formula & space group & theory & heat of formation [eV/atom] \\
\hline
BaCu2O2 & I41/amd & r2SCANh & -1.52 \\
Ca$_{5}$Ni$_{9}$P$_{7}$ & #174 & r2SCAN & -0.84 \\